Computed values

According to RPBE on r2SCAN+rVV10 geometries, a polar Pca2_1 HfO2(001) slab between the N faces of two TiN(111) electrodes shorted together (8 cation planes thick, rock-salt TiN strained to fit the film, abrupt single-domain model, polarization counted from cubic fluorite) (remark: not checked against measurements; an electrode reconstructed) has an out-of-plane electric field in the film (negative if it opposes the polarization) of 10.5 MV/cm.

According to PBEsol ΔSCF on r2SCAN+rVV10 geometries, a surface F atom (bonded to Hf; 0.5 Å below the adsorbate-free surface's top heavy atom) beside intact adsorbed SiH3(NiPr2) on HfO2(-111) (monoclinic, fluorinated, F coverage 18.3 nm⁻²) (coverage 0.76 per nm²) (remark: its lab check passed, but had no case like this; the surface is metastable, as it has a lower form; a bond of the surface opens) has a core-level F 1s binding energy (from the vacuum level of the adsorbate-free surface, calibrated to one measured line) of 691.06 eV.